When LiScBiNbO6 (space group Pm) is calculated with WC (remark: doubtful: it includes the strain energy of another functional's geometry), the mixing energy relative to LiBi2NbO6 and LiSc2NbO6 in the Pm structure is -43.43 meV/atom.